Simulation summary

Calculations on the reaction Ru(tmm)(CO)3 → Ru(tmm)(CO)2* + CO (Ru(tmm)(CO)3 = tricarbonyl(trimethylenemethane)ruthenium) on chlorinated monoclinic HfO2(-111), with 2.3 terminal Cl and 6.9 bridging Cl per nm² (1.31 nm² cell, gas at 10 Pa) with transition-state theory on rev-vdW-DF2//r2SCAN+rVV10 (remark: not checked against measurements; includes the strain of a crowded layer) yield an Arrhenius activation energy for product desorption into the gas phase at 250 °C of 0.10 eV and a 250 °C desorption rate constant of the gaseous product, as log10(k/s⁻¹) of 12.9.
With transition-state theory on optB88-vdW//r2SCAN+rVV10, we obtain for the reaction Mo(CO)2(NO)* + H2 → Mo(CO)(NO)(H2)* + CO on TiN(111), with a full layer of O in the places of the next N, and H on one O in three, carrying the product of O-H* + Mo(MeCp)(CO)2(NO) → O-Mo(CO)2(NO)* + MeCpH (0.93 nm² cell, gas at 10 Pa) (remark: not checked against measurements; a higher saddle may lie on the way) a common logarithm of the net per-site reaction rate in s⁻¹ at 150 °C, competition from other reactions ignored of -15.5, a common logarithm of the net per-site reaction rate in s⁻¹ at 250 °C, competition from other reactions ignored of -12.0, a common logarithm of the net per-site reaction rate in s⁻¹ at 350 °C, competition from other reactions ignored of -9.6 and a common logarithm of the net per-site reaction rate in s⁻¹ at 450 °C, competition from other reactions ignored of -7.9.
Calculations on the reaction [C5H7O2]* + Mo(C6H6)2 → [C5H7O2]Mo(C6H6)* + C6H6 at a full inhibitor layer of acetylacetone (enol) (bound by Hacac → C5H7O2* + ½ H2; 2.7 per nm²) on bare tungsten(110) (1.48 nm² slab cell, gas phase at 10 Pa) with transition-state theory on optB88-vdW//r2SCAN+rVV10 (remark: not checked against measurements; from a constrained structure, not a true saddle; with estimated vibrations) yield a common logarithm of the forward reaction rate coefficient (per second, from the adsorbed state) at 250 °C of -5.7.
Calculations on (cyclopentadienyl)tris(dimethylamido)hafnium adsorbed on H-terminated 4H-SiC(0001) (one H per surface Si atom) (surface cell area 0.98 nm²) with transition-state theory on HSE06-D3(BJ)//r2SCAN+rVV10 (remark: not checked against measurements; on the hexagonally stacked one of this polytype's two terraces) yield a log10(k_des/s⁻¹) for molecular desorption at 150 °C of 10.4, a log10(k_des/s⁻¹) for molecular desorption at 250 °C of 12.0 and a log10(k_des/s⁻¹) for molecular desorption at 350 °C of 13.0.
Calculations on the reaction C2H2N3* + H2 → triazole + H* at a full inhibitor layer of 1,2,4-triazole (bound by triazole → C2H2N3* + ½ H2; 5.4 per nm²) on bare copper(111) (1.48 nm² slab cell, gas phase at 10 Pa) with transition-state theory on optB88-vdW//r2SCAN+rVV10 (remark: r2SCAN+rVV10 missed its lab check on layers' densities and losses; with estimated vibrations) yield an Arrhenius activation energy for product desorption into the gas phase at 250 °C of 0.49 eV and a 250 °C desorption rate constant of the gaseous product, as log10(k/s⁻¹) of 12.5.
With r2SCAN+rVV10, we obtain for MoCl5 adsorbed on a full inhibitor layer of (dimethylamino)dimethyl(octyl)silane (bound by SiMe2(nOct)(NMe2) → SiC12H28N* + ½ H2; 2.6 per nm²), less one molecule per cell, on bare molybdenum(110) (surface cell area 1.54 nm²) (remark: not checked against measurements; the inhibitors move aside, over an unknown barrier) an adsorption energy for molecular (undissociated) adsorption, negative if favourable of -6.89 eV.
Calculations on the reaction Ru(PhEt)(Et-chd) → Ru(PhEt)* + Et-chd (Ru(PhEt)(Et-chd) = (1-ethyl-1,4-cyclohexadiene)(ethylbenzene)ruthenium) on Si(100)-(2×1):Cl with one Cl per dimer atom (surface cell area 1.18 nm²) with optB88-vdW//r2SCAN+rVV10 (remark: r2SCAN+rVV10 missed its lab check on barriers; a lower path may exist; a spin crossing wasn't calculated; an electron probably moves on adsorption; crowded by its periodic images) yield an E_a from the adsorbed state of 1.95 eV.
With transition-state theory on rev-vdW-DF2//r2SCAN+rVV10, we obtain for bis(1-dimethylamino-2-propoxo)copper adsorbed on a full inhibitor layer of (dimethylamino)trimethylsilane (bound by SiMe3(NMe2) + H* → SiC3H9* + C2H7N; 2.8 per nm²), less one molecule per cell, on amorphous SiO2 with 4.1 OH/nm² (surface cell area 1.45 nm²) (remark: not checked against measurements; one patch of a glass that a learned potential made; the slab has a lower form; with estimated vibrations) an Arrhenius E_a for molecular desorption at 250 °C of 0.85 eV, a log10(k_des/s⁻¹) for molecular desorption at 150 °C of 8.8, a log10(k_des/s⁻¹) for molecular desorption at 250 °C of 10.8 and a log10(k_des/s⁻¹) for molecular desorption at 350 °C of 12.1.
Calculations on the reaction Mo(MeCp)(CO)(NO)* + H2 → MoH(CO)(NO)* + MeCpH on AlN(0001), with NH2 on three in four of the top Al atoms and NH3 on the rest, carrying the product of Mo(MeCp)(CO)2(NO) → Mo(MeCp)(CO)(NO)* + CO (surface cell area 1.00 nm²) with rev-vdW-DF2//r2SCAN+rVV10 (remark: not checked against measurements; other bonds change too; the polar slab has an unscreened field; the reference surface relaxed to a lower form) yield a reaction energy before product desorption, relative to the separated reactants of 0.94 eV and an energy cost of desorbing the volatile by-product of 0.80 eV.
Calculations on an inhibitor layer of butanethiol (bound by BuSH → C4H9S* + ½ H2) on (0001) surface of ruthenium with all fcc hollow sites occupied by hydrogen atoms (surface cell area 1.57 nm²) with rev-vdW-DF2//r2SCAN+rVV10 (remark: r2SCAN+rVV10 missed its lab check on layers' densities and losses; the full layer is unfavourable at 200 °C and 100 Pa; this layer may not form) yield a maximum coverage before sites run out or added molecules gain over 0.5 eV less than the first of 5.1 molecules per nm².
Calculations on the reaction Mo(CO)6 → Mo(CO)5* + CO* on bare W-terminated (0001) WC (surface cell area 0.88 nm²) with r2SCAN+rVV10 (remark: not checked against measurements) yield a reaction energy from the separated reactants to the adsorbed products, with the surface annealed of -5.90 eV.
Calculations on methoxo(methyl)bis(methylcyclopentadienyl)hafnium adsorbed on amorphous Si2N2O with surface coverages of 1.7 nm⁻² for NH2, 3.4 nm⁻² for OH and 3.4 nm⁻² for NH (surface cell area 1.18 nm²) with rev-vdW-DF2//r2SCAN+rVV10 (remark: not checked against measurements; one patch of a glass that a learned potential made; the slab has a lower form) yield an adsorption energy for molecular (undissociated) adsorption, negative if favourable of -1.04 eV.